Calculated properties

Calculations on a (100) film of CrP2 (about 7 Å thick, with Mo for the outermost Cr) with LDA yield a density of states within about 0.2 eV of the Fermi energy of 0.537 states/eV per atom.

With vdW-DF2, we obtain for GaMn2Cr in P4/mmm, No. 123 (remark: doubtful) a density of states within about 0.2 eV of the Fermi energy of 1.284 states/eV per atom, a Fermi-surface average of vF of 1.893 10⁵ m/s, a spin polarisation in the vicinity of the Fermi level of -34.87 % and a largest on-site spin moment of 2.508 μ_B.

With mBEEF, we obtain for InCo2Ta (110) in Fm-3m, No. 225 (8.6 Å film) a density of states within about 0.2 eV of the Fermi energy of 0.674 states/eV per atom, a spin polarisation in the vicinity of the Fermi level of -5.34 % and a largest on-site spin moment of 1.338 μ_B.

With r2SCAN+SOC, we obtain for the (11-20) surface of BaAg2 in P6/mmm (14.4 Å film) a density of states within about 0.2 eV of the Fermi energy of 0.343 states/eV per atom.

With BEEF-vdW, we obtain for a (100) slab of scandium digermanide (ScGe2) in Cmcm, No. 63 (3.9 Å film) a density of states within about 0.2 eV of the Fermi energy of 0.920 states/eV per atom.

Calculations on Nb5Se4 (101) in I4/m, No. 87 (12.9 Å film) with HSE06 yield a density of states within about 0.2 eV of the Fermi energy of 0.431 states/eV per atom.

Calculations on a (10-10)-cut slab of Sn2Pd6Si (about 12 Å thick (on the ordered crystal's own axes), with Ni for the outermost Pd) with HSE06 yield a density of states within about 0.2 eV of the Fermi energy of 0.233 states/eV per atom.

With r2SCAN+rVV10, we obtain for the (100) surface of W2Mo8Cr in C2/m (15.3 Å film) a density of states within about 0.2 eV of the Fermi energy of 0.714 states/eV per atom.